Simulation summary

Crystal & Symmetry & System & Functional & Remark & Principal ²⁷Al hyperfine coupling of smallest magnitude [MHz] & Intermediate-magnitude principal value of the ²⁷Al hyperfine tensor [MHz] & Aluminum-27 A-tensor principal value with the largest magnitude [MHz] \\
\hline
theta-aluminum(III) oxide & - & Hf-H pair (Hf_Al–Hᵢ), charge +1, spin 1/2, on the Al site with 6 O at a mean 1.93 Å, about Cs symmetry, nucleus: Al with 6 O at 1.88 to 2.00 Å, 4.75 Å from the atom with the most spin & HSE06 hybrid DFT & this charge is never the stable one; the isotropic part lacks core polarization & 20.3 & 20.4 & 24.0 \\
wurtzite AlN & P63mc & Ge on Al's site next to a vacancy of N, charge -1, spin 1/2, about Cs symmetry, nucleus: Al with 4 N at 1.89 to 1.90 Å, 3.27 Å from the atom with the most spin, mean of 2 alike & HSE06 hybrid DFT & this charge is never the stable one; the isotropic part lacks core polarization & 16.2 & 16.3 & 19.8 \\